Calculated properties

Task: estimate the transition-state theory on ωB97M-V//r2SCAN+rVV10 result for the reaction O-[C3H9Si]* + HfCp(NMe2)3 → O-Hf(C5H5)(NMe2)2* + [C3H9Si]NMe2 (HfCp(NMe2)3 = (cyclopentadienyl)tris(dimethylamido)hafnium) at a full inhibitor layer of (dimethylamino)trimethylsilane (bound by SiMe3(NMe2) + H* → SiC3H9* + C2H7N; 2.8 per nm²) on amorphous SiO2 with 4.1 OH per nm² (1.45 nm² cell, gas at 10 Pa) (remark: not checked against measurements; an unconfirmed saddle; one patch of a glass that a learned potential made; the slab has a lower form; with estimated vibrations).
Answer: base-10 logarithm of the unimolecular rate constant from the adsorbed state in s⁻¹ at 250 °C -14.9